Simulation summary

Crystal & Symmetry & System & Method & Remark & Result \\
\hline
zinc-blende SiGe & F-43m & B on Ge's site next to a vacancy of Si, an ordered alloy, net spin 0 μB at charge +1 and 1 μB at charge 0 & HSE06 & - & trap level E$_t$ − E$_v$ (1+/0) 0.13 eV; trap depth E$_c$ − E$_t$ (1+/0) 0.96 eV \\
ordered Hf$_{0.5}$Zr$_{0.5}$O$_2$ & Pc, monoclinic & H–C complex (H$_\text{i}$–C$_\text{O}$), an ordered alloy, in its lowest form at each charge & HSE06 & its two charges lie on unlike sites or axes; not checked against measurements & trap level E$_t$ − E$_v$ (1−/3−) 4.84 eV; pressure coefficient of the (-1/-3) transition level relative to the valence band maximum 14 meV/GPa; pressure coefficient of the depth of the (-1/-3) charge transition level below the conduction band edge -3 meV/GPa \\
β-Si3N4 & P63/m & C on N's site next to a vacancy of N, in its lowest form at each charge & r²SCAN & not checked against measurements & trap level E$_t$ − E$_v$ (2+/0) 0.48 eV; pressure coefficient of the (+2/0) transition level relative to the valence band maximum -25 meV/GPa; pressure coefficient of the depth of the (+2/0) charge transition level below the conduction band edge 40 meV/GPa \\
baddeleyite (zirconium(IV) oxide) & - & C dopant on an O site, in its lowest form at each charge & DD-r2SCAN & its two charges lie on unlike sites or axes; not checked against measurements & trap level E$_t$ − E$_v$ (3+/2−) 3.36 eV; pressure coefficient of the (+3/-2) transition level relative to the valence band maximum 18 meV/GPa; pressure coefficient of the depth of the (+3/-2) charge transition level below the conduction band edge -16 meV/GPa \\
2H-aluminium nitride & - & Co dopant on an Al site, in its lowest form at each charge & r²SCAN & not checked against measurements & trap level E$_t$ − E$_v$ (0/1−) 1.87 eV; pressure coefficient of the (0/-1) transition level relative to the valence band maximum 12 meV/GPa; pressure coefficient of the depth of the (0/-1) charge transition level below the conduction band edge 30 meV/GPa \\
red copper oxide (Cu$_2$O) & Pn$\bar{3}$m, cubic & N interstitial & HSE06 & a lower state may be missing; spin-orbit coupling matters here, and is left out; this method missed its lab check & trap level E$_t$ − E$_v$ (1+/0) 0.98 eV; trap depth E$_c$ − E$_t$ (1+/0) 1.05 eV; trap level E$_t$ − E$_v$ (0/1−) 1.26 eV; trap depth E$_c$ − E$_t$ (0/1−) 0.77 eV \\
2H-WS2 & P63/mmc & interstitial Mn & HSE06 & a lower state may be missing; may be too deep; less sure for a partly filled d or f shell; a less sure level; this method missed its lab check & trap level E$_t$ − E$_v$ (2+/1+) 1.07 eV; trap depth E$_c$ − E$_t$ (2+/1+) 0.52 eV \\
zinc-blende gallium monoarsenide & - & Mg interstitial & HSE06 + a hydrogenic model with r2SCAN's band mass & a lower state may be missing; spin-orbit coupling matters here, and is left out; this method missed its lab check & trap level E$_t$ − E$_v$ (2+/1+) 1.33 eV; trap depth E$_c$ − E$_t$ (2+/1+) 0.02 eV; trap level E$_t$ − E$_v$ (1+/0) 1.36 eV; trap depth E$_c$ − E$_t$ (1+/0) 0.00 eV \\
alpha-aluminum(III) oxide & - & Br dopant on an O site, net spin 1 μB at charge +2 and 0 μB at charge +1, in a metastable form at charge +1 & r²SCAN & one charge is never the lowest (negative U); this method missed its lab check & trap level E$_t$ − E$_v$ (2+/1+) 0.42 eV; trap depth E$_c$ − E$_t$ (2+/1+) 6.73 eV \\
Ir on Mo's site in free-standing monolayer 2H-MoSe2 & - & - & dielectric-dependent range-separated hybrid r2SCAN & such values missed their lab check & trap level E$_t$ − E$_v$ (0/1−) 1.90 eV; trap depth E$_c$ − E$_t$ (0/1−) 0.54 eV; position of the 0/-1 defect transition level relative to E$_{vac}$ -4.09 eV \\
cristobalite-like GeSe2 & I-42d & Ti on Ge's site & DD-RSH-CAM & less sure for a partly filled d or f shell; this method missed its lab check & trap level E$_t$ − E$_v$ (0/1−) 1.48 eV; trap depth E$_c$ − E$_t$ (0/1−) 1.39 eV \\
monoclinic diarsenic tritelluride & - & H dopant on a Te site, on the 4i site with 3 As neighbours at a mean 2.80 Å & DD-RSH-CAM & a lower state may be missing; spin-orbit coupling matters here, and is left out; a charge may not be stable; this method missed its lab check & trap level E$_t$ − E$_v$ (1+/1−) 0.56 eV; trap depth E$_c$ − E$_t$ (1+/1−) 0.05 eV \\
adsorbed C atom (C_ad) on free-standing monolayer 1T-HfS$_2$ & - & - & dielectric-dependent range-separated hybrid r2SCAN & the same atoms are lower as another defect; such values missed their lab check & trap level E$_t$ − E$_v$ (2+/1+) 0.83 eV; trap depth E$_c$ − E$_t$ (2+/1+) 2.22 eV; position of the +2/+1 defect transition level relative to E$_{vac}$ -6.66 eV; trap level E$_t$ − E$_v$ (1+/0) 1.39 eV; trap depth E$_c$ − E$_t$ (1+/0) 1.66 eV; position of the +1/0 defect transition level relative to E$_{vac}$ -6.10 eV \\
diamond-cubic germanium & - & substitutional Re, net spin 1 μB at charge 0 and 0 μB at charge -1 & r²SCAN & one charge would lose its carrier to a band; this method missed its lab check & trap level E$_t$ − E$_v$ (0/1−) -0.05 eV; trap depth E$_c$ − E$_t$ (0/1−) 0.50 eV \\
3R-moly disulfide & R3m, rhombohedral & La dopant on a Mo site & r2SCAN+rVV10 with HSE06 band edges & less sure for a partly filled d or f shell; a charge may not be stable; this method missed its lab check & trap level E$_t$ − E$_v$ (2−/3−) 1.23 eV; trap depth E$_c$ − E$_t$ (2−/3−) 0.20 eV \\
an extra Ga atom in amorphous SiBCN with 8% H & - & mean over cells' lowest sites & r2SCAN+rVV10 on r2SCAN geometries & not checked against measurements; the glass is a bond-switching model; the guest binds to a flaw of the glass in some cells & trap level E$_t$ − E$_v$ (1+/0) 1.38 eV \\
calcium difluoride (CaF$_2$) & Fm$\bar{3}$m, cubic & Ru interstitial & DD-RSH-CAM & a lower state may be missing; less sure for a partly filled d or f shell; the host's gap may be too wide; this method missed its lab check & trap level E$_t$ − E$_v$ (2−/3−) 12.13 eV; trap depth E$_c$ − E$_t$ (2−/3−) 1.21 eV; trap level E$_t$ − E$_v$ (3−/4−) 12.46 eV; trap depth E$_c$ − E$_t$ (3−/4−) 0.88 eV \\
zinc-blende InP & F-43m & interstitial Si & r2SCAN+rVV10 with HSE06 band edges & a lower state may be missing; the guest may have taken a host atom's site & trap level E$_t$ − E$_v$ (2+/0) 1.22 eV; trap depth E$_c$ − E$_t$ (2+/0) 0.19 eV \\
single N-for-O substitution in an amorphous oxide with cation composition In:Ga:Zn = 2:3:1 & - & at an O site originally bonded to Ga at 1.91 Å, Zn at 1.95 Å, Zn at 1.98 Å, In at 2.20 Å & r²SCAN & a learned potential made the glass; not checked against measurements, and a related check on crystals missed; one site in one model; includes a lasting rearrangement of the glass & trap level E$_t$ − E$_v$ (1+/1−) 0.72 eV \\
ferroelectric LiTaO3 & R3c & Sb on Li's site & G₀W₀@r2SCAN + r2SCAN relaxation energies & an unsure finite-size correction; the host's gap is unsure; not converged with the cell's size; not checked against measurements & trap level E$_t$ − E$_v$ (4+/2+) 3.37 eV \\
4H-carborundum & P6$_3$mc, hexagonal & Si self-interstitial, net spin 0 μB at charge +4 and 1 μB at charge +3, in a metastable form at charge +4 & HISS & one charge is never the lowest (negative U); an unsure charge correction; this method missed its lab check & trap level E$_t$ − E$_v$ (4+/3+) 0.25 eV; trap depth E$_c$ − E$_t$ (4+/3+) 3.43 eV \\
N on O's site in amorphous In-Zn oxide (In:Zn = 1:2) & - & at an O site originally bonded to Zn at 1.96 Å, Zn at 2.03 Å, In at 2.06 Å, In at 2.46 Å & HSE06 & a learned potential made the glass; not checked against measurements, and a related check on crystals missed; one site in one model & trap level E$_t$ − E$_v$ (1+/1−) 1.38 eV \\
α-quartz silicon(IV) oxide & P3$_2$21, trigonal & vacancy–B complex (V$_\text{O}$–B$_\text{Si}$), net spin 1 μB at charge 0 and 0 μB at charge -1 & HSE06 & the pair isn't bound at some charges & trap level E$_t$ − E$_v$ (0/1−) 5.24 eV; trap depth E$_c$ − E$_t$ (0/1−) 2.59 eV \\
ruthenium interstitial in amorphous GeSe$_2$ & - & mean over cells' lowest sites & PBEsol on r2SCAN geometries & not checked against measurements; a learned potential made the glass; the guest binds to a flaw of the glass in some cells; an electronic state is unsure; inside a band & trap level E$_t$ − E$_v$ (2+/1+) -0.02 eV \\
Nb substitutional at the Hf site of freestanding single-layer 1T-HfSe$_2$ & - & - & HSE06 & depends on the cell's size; such values missed their lab check & trap level E$_t$ − E$_v$ (1−/2−) 1.55 eV; trap depth E$_c$ − E$_t$ (1−/2−) -0.19 eV; position of the -1/-2 defect transition level relative to E$_{vac}$ -4.59 eV \\
cubic SrTiO3 & Pm-3m & Co on Ti's site & DD-RSH-CAM & less sure for a partly filled d or f shell; a charge may not be stable; the carriers may be the host's own; this method missed its lab check & trap level E$_t$ − E$_v$ (3+/2+) 0.78 eV; trap depth E$_c$ − E$_t$ (3+/2+) 3.48 eV \\
excess Co atom in a SiC:H dielectric with 42% H & - & mean over cells' lowest sites & DD-PBE0 on r2SCAN geometries & not checked against measurements; the glass is a bond-switching model & trap level E$_t$ − E$_v$ (0/1−) 2.80 eV \\
tetragonal hafnium(IV) oxide & - & La dopant on a Hf site & r2SCAN with HSE06 band edges & less sure for a partly filled d or f shell; the host's gap may be too narrow; this method missed its lab check & trap level E$_t$ − E$_v$ (1−/2−) 5.73 eV; trap depth E$_c$ − E$_t$ (1−/2−) 0.63 eV \\
cubic yttrium sesquioxide & - & Pd dopant on an Y site, on the 8a site with 6 O neighbours at a mean 2.28 Å & G₀W₀@r2SCAN + r2SCAN relaxation energies & less sure for a partly filled d or f shell; the host's gap may be too narrow; not converged with the cell's size; not checked against measurements & trap level E$_t$ − E$_v$ (1+/0) 2.54 eV \\
C & Fd-3m & Y on C's site & DD-RSH-CAM & not converged with the cell's size; this method missed its lab check & trap level E$_t$ − E$_v$ (1+/0) 1.21 eV; trap depth E$_c$ − E$_t$ (1+/0) 4.35 eV; trap level E$_t$ − E$_v$ (0/1−) 2.55 eV; trap depth E$_c$ − E$_t$ (0/1−) 3.00 eV \\
α-AlF3 & R-3c & As on Al's site & G₀W₀@r2SCAN + r2SCAN relaxation energies & a charge may not be stable; the host's gap may be too narrow; not converged with the cell's size; not checked against measurements & trap level E$_t$ − E$_v$ (0/1−) 10.84 eV \\
BiOCl (monolayer, free-standing), defect: V_Cl & - & - & HSE06 & one charge is never the lowest in HSE06 (negative U); such values missed their lab check & trap level E$_t$ − E$_v$ (1+/0) 3.56 eV; trap depth E$_c$ − E$_t$ (1+/0) 0.21 eV; position of the +1/0 defect transition level relative to E$_{vac}$ -4.61 eV; trap level E$_t$ − E$_v$ (0/1−) 3.19 eV; trap depth E$_c$ − E$_t$ (0/1−) 0.58 eV; position of the 0/-1 defect transition level relative to E$_{vac}$ -4.99 eV \\